We ran rev-vdW-DF2 on atomic N on the Si-terminated hexagonal MoSi2(10-11) surface (the most weakly bound atom of an adsorbed layer of 5.6 N atoms/nm² (4 per cell), with the others left on the surface, most stable site) (remark: the layer reconstructs the surface, and other reconstructions may be lower; metastable, as a structure with another adatom moved lies lower) and found that its ν_min(N) (lowest of 3 modes, fixed host) is 404 cm⁻¹, its vibrational wavenumber of N in the frozen host (intermediate mode of three) is 484 cm⁻¹ and its vibrational wavenumber of N in the frozen host (highest of its three modes) is 603 cm⁻¹.